DFT results

The (100) surface of Ni4Zn3Ge (I4/mmm) (5.7 Å film) was studied in HSE06 hybrid DFT, where its work function equals 4.58 eV.

The (110) surface of Fe3Co2Ni3 (P4mm) (3.4 Å film) was studied in DFT (PBEsol), where its work function equals 4.75 eV.

The (110) surface of Ba-Mg-In compound Ba<sub>4</sub>MgIn (P4/mmm) (t<sub>film</sub> = 6.0 Å) was studied in HSE06 hybrid DFT, where its work function equals 2.40 eV.

Within r2SCAN meta-GGA, the (010) surface of Fe-Ni compound Fe<sub>3</sub>Ni<sub>4</sub> (Immm) (t<sub>film</sub> = 8.8 Å) is found to have a work function of 4.53 eV.